compound & symmetry & functional & average DOS within approximately ±0.2 eV of the Fermi level [states/eV per atom] \\
\hline
Sc$_4$CoCu$_3$ & Pmm2 & DFT-PBEsol & 0.738 \\